Simulation summary

r2SCAN meta-GGA gives the hexagonal Zr₅SiSb₃(0001) surface (space group P6₃/mcm) a specific surface energy of 1.4 J/m2.
r2SCAN meta-GGA gives the triclinic K₈Ag₈Bi₇AlCl₄₀(101̄) surface (space group P1̄) a specific surface energy of 0.1 J/m2.
r2SCAN meta-GGA gives the rhombohedral CaGa₁₀O₁₆(101̄1) surface (space group R3m) a specific surface energy of 1.1 J/m2.
r2SCAN meta-GGA gives the Heusler Pd₂ZrAl(211) surface (space group Fm3̄m) a specific surface energy of 1.8 J/m2.
r2SCAN meta-GGA predicts that the monoclinic K₃GaS₃(012) surface (space group P2₁/c) (another cut) has a specific surface energy of 0.3 J/m2.
r2SCAN meta-GGA gives the orthorhombic BaLaGa₃O₇(110) surface (space group Cmm2) a specific surface energy of 1.4 J/m2.
r²SCAN+rVV10 predicts that the tetragonal Hf₄In₅Al(120) surface (space group P4/m) has a specific surface energy of 1.6 J/m2.
r2SCAN meta-GGA predicts that the tetragonal V₃B₂(111) surface (space group P4/mbm) has a specific surface energy of 3.8 J/m2.
r²SCAN+rVV10 predicts that the (121) surface of LaMg5Ga2 (space group Immm) has a specific surface energy of 1.0 J/m2.
r²SCAN+rVV10 gives the tetragonal Sc₄TaRu₅(001) surface (space group P4/mmm) a specific surface energy of 2.5 J/m2.
r²SCAN+D4 predicts that the trigonal AgBi₂(0001) surface (space group P31m) has a specific surface energy of 0.5 J/m2.
r2SCAN meta-GGA gives the hexagonal Nb₂VAlB₈(0001) surface (space group P6/mmm) a specific surface energy of 1.4 J/m2.
r2SCAN meta-GGA gives the (31-2) surface of Nd4SmN4 (space group C2/m) a specific surface energy of 0.9 J/m2.
r2SCAN meta-GGA gives the cubic Zr₃TiCu₂(111) surface (space group Fd3̄m) a specific surface energy of 1.8 J/m2.
r2SCAN meta-GGA predicts that the (211) surface of Tm2Be2GeO7 (space group P-421m) (remark: may be polar) has a specific surface energy of 1.6 J/m2.
r2SCAN meta-GGA gives the trigonal SrPbLa₈Si₆O₂₆(101̄1) surface (space group P3) a specific surface energy of 1.1 J/m2.
r2SCAN meta-GGA predicts that the η-Ti₄Zn₂N(331) surface has a specific surface energy of 2.2 J/m2.
r2SCAN meta-GGA gives the (100) surface of Cu8Ga7AlO16 (space group P1) a specific surface energy of 0.9 J/m2.
r²SCAN+rVV10 gives the orthorhombic CsCuS₄(120) surface (space group P2₁2₁2₁) (remark: perhaps lowered by a distortion) a specific surface energy of 0.4 J/m2.
r²SCAN+rVV10 gives the monoclinic Cu₂CdGeTe₂S₂(001) surface (space group C2) a specific surface energy of 0.5 J/m2.
r2SCAN meta-GGA predicts that the rhombohedral Hf₂NiAl₃(101̄4) surface (space group R3̄m) (no spin) has a specific surface energy of 2.1 J/m2.
r²SCAN+rVV10 predicts that the tetragonal KCd₂Sb₂(103) surface (space group P4/nmm) has a specific surface energy of 0.5 J/m2.
r²SCAN+rVV10 gives the (13-3) surface of Cu2GaTe3 (space group Cc) a specific surface energy of 0.6 J/m2.
r2SCAN meta-GGA predicts that the rhombohedral Ce₂Co₁₅Ga₂(011̄2) surface (space group R3̄m) has a specific surface energy of 2.0 J/m2.
r2SCAN meta-GGA predicts that the tetragonal ZrVSn(114) surface (space group I4/mmm) has a specific surface energy of 1.6 J/m2.
r2SCAN meta-GGA gives the tetragonal MoZnAl₂(100) surface (space group I4/mmm) a specific surface energy of 2.1 J/m2.
r2SCAN meta-GGA predicts that the (110) surface of CsBiO2 (space group C2/c) has a specific surface energy of 0.2 J/m2.
r²SCAN+rVV10 gives the cubic Y₃AlO(110) surface (space group Pm3̄m) a specific surface energy of 1.4 J/m2.
r²SCAN+rVV10 gives the monoclinic Mg₃TeSe₂(101) surface (space group Cc) a specific surface energy of 0.6 J/m2.
GGA-PBEsol gives the (221) surface of Ti2AuBe2 (space group P4/mbm) a specific surface energy of 2.6 J/m2.
GGA-PBEsol predicts that the cubic W₃Re(331) surface (space group Fm3̄m) has a specific surface energy of 3.7 J/m2.
r²SCAN+rVV10 gives the cubic yttrium dodecaboride(100) surface (space group Fm3̄m) a specific surface energy of 3.0 J/m2.